Calculated properties

Cs2LiSb (space group Cmcm), (010) surface, 17.5 Å film
functional: r2SCAN
electron affinity: 1.67 eV

(11-20)-oriented ErCuGe surface (space group P63mc), 4.2-Å-thick slab
functional: PBEsol
calculated E_gap: 0.00 eV

Cd2SnSi2O8 (space group C2/m), neutral O interstitial, 26-atom cell, from the pure elements
functional: r2SCAN+rVV10
remark: doubtful: it includes the strain energy of another functional's geometry
formation energy: 1.08 eV

(110)-oriented SrCa2Zn3 surface (space group P4/mmm), 10.4-Å-thick slab
functional: r2SCAN+rVV10
surface energy per unit area: 0.78 J/m²

Y2NiZn (space group Fm-3m), (110) surface, 4.8 Å film
functional: LDA
remark: doubtful: it includes the strain energy of another functional's geometry
surface energy per unit area: 1.35 J/m²

YB2C2 (space group I4/mcm), (101) surface, 8.5 Å film
functional: WC
remark: doubtful: it includes the strain energy of another functional's geometry
surface energy per unit area: 2.02 J/m²

Ni7PdSe8 (space group P-3m1)
functional: SevenNet-l3i5 (machine-learned potential)
bulk modulus B0: 134 GPa

(010)-oriented Ga5PAs3Sb surface (space group Cm), 6.0-Å-thick slab
functional: HSE06
average nearest-neighbour interatomic distance: 2.430 angstrom
film thickness t from the outermost nuclear positions: 4.848 angstrom
minimum interatomic distance: 2.330 angstrom

Ca2BiSbO6 (space group R-3), Sn substituting for Sb, 1 in 4
functional: r2SCAN
remark: doubtful
net spin magnetisation per cell: 0.407 Bohr magnetons
max. atomic spin moment ms: 0.030 Bohr magnetons

Zr2CuS4 (space group I41/amd)
functional: PBEsol
DOS within ~0.4 eV of EF: 0.373 states/eV per atom

ZrTiZnGa (space group I-4m2), (100) surface, 8.3 Å film
functional: LDA
workfunction: 3.59 eV

Ti2Pt2InBi (space group I-42d)
functional: r2SCAN
hole conductivity effective mass (directional harmonic mean): 0.707 m_0

LaAuAs (space group P3m1), (11-20) surface, 4.4 Å film
functional: MS-PBEl
remark: doubtful
DOS within ~0.2 eV of EF: 0.644 states/eV per atom

(010)-oriented Al2GaP2As surface (space group Imm2), 3.9-Å-thick slab
functional: rev-vdW-DF2
electron affinity: 3.83 eV

Cd4S3Se (space group Pmmm)
functional: HSE06
atomic volume: 21.0 A^3/atom

TiVN (space group P21/c)
functional: r2SCAN
DOS within ~0.4 eV of EF: 0.536 states/eV per atom

Mn2FeInN (space group P4/mmm), neutral vacancy on the Mn sublattice (VMn), 30-atom supercell
functional: PBEsol+DMFT
long-time d-shell moment in the paramagnet (maximum over sites): 3.153 Bohr magnetons
largest equal-time local magnetic moment of any d shell: 3.406 Bohr magnetons

Pd7Al3 (space group C2/m), (110) surface, 11.6 Å film
functional: HSE06
remark: doubtful: it includes the strain energy of another functional's geometry
surface energy per unit area: 1.65 J/m²

NiIn5 (space group I4/mcm), neutral vacancy on the In sublattice (VIn) (10-fold site), 24-atom supercell, In-rich conditions
functional: LDA
remark: doubtful: it includes the strain energy of another functional's geometry
formation energy: 0.81 eV

TiMoSe4 (space group Cm), neutral antisite Se on the Mo sublattice (SeMo), supercell size: 36 atoms, reference: pure elements
functional: PET-MAD-S 1.6 (machine-learned potential)
remark: doubtful: it includes the strain energy of another functional's geometry
formation energy: 3.83 eV

LaTiO3 (space group C2/m)
functional: r2SCAN
E_form: -3.46 eV per atom

Ti3Nb2Al2 (space group R-3m)
functional: PBEsol
DOS within ~0.2 eV of EF: 1.185 states/eV per atom
polycrystalline shear modulus in the Voigt-Reuss-Hill approximation: 39.77 GPa
Young's modulus (Voigt–Reuss–Hill average): 108.7 GPa
c11: 189.1 GPa
c12: 127.6 GPa
c13: 85.75 GPa

SrMgSe2 (space group R-3m), (11-20) surface, 10.3 Å film
functional: HSE06
surface energy per unit area: 0.66 J/m²

K2H2AlOF5 (space group Cmcm), Al-site Co (CoAl), 1 of 4 replaced
functional: HSE06
calculated width of the largest electronic gap close to EF: 4.000 eV
calculated electronic gap between occupied and empty levels: 4.000 eV
net spin magnetisation per cell: 4 Bohr magnetons
max. atomic spin moment ms: 3.285 Bohr magnetons

Sr2CaPd4Sb3 (space group P-4m2), neutral vacancy on the Sb sublattice (VSb) (5-fold site), supercell size: 30 atoms, reference: pure elements
functional: PBEsol
formation energy: 2.55 eV

MoCu2Ru2Ni3 (space group Pmm2)
functional: PBEsol
E_form: 0.15 eV per atom

Ag3Cu (space group P4/mmm)
functional: HSE03
calculated E_gap: 0.00 eV

(0001)-oriented Ag8Cu surface (space group P-31m), 20.8-Å-thick slab
functional: r2SCAN
surface energy per unit area: 0.91 J/m²

SrFeGa4 (space group Pmma), Ga-site Al (AlGa) (4-fold site), 1 of 16 replaced
functional: HSE03
remark: doubtful: a label or description may not fit the structure that was computed
net spin magnetisation per cell: 7.834 Bohr magnetons

CrHfCN (space group Cm), Fe substituting for Cr, 1 in 8
functional: PBEsol
remark: doubtful: the moment doesn't fit the electron count, so bands are partly filled on this k-mesh
net spin magnetisation per cell: 2.9 Bohr magnetons
max. atomic spin moment ms: 1.887 Bohr magnetons

Ti3RhZn2 (space group P4mm), neutral Ti vacancy (next to 9 Ti and 5 Zn), 24-atom cell, from the pure elements
functional: r2SCAN
formation energy: 2.91 eV

Li2CuAs (space group Cmcm)
functional: r2SCAN
polycrystalline shear modulus in the Voigt-Reuss-Hill approximation: 29.42 GPa
Young's modulus (Voigt–Reuss–Hill average): 71.87 GPa
VRH Poisson's ratio: 0.222
longitudinal acoustic velocity (polycrystalline average): 4.553 km/s
transverse acoustic velocity vT in polycrystalline form: 2.723 km/s
Debye temperature from elastic constants: 356.5 K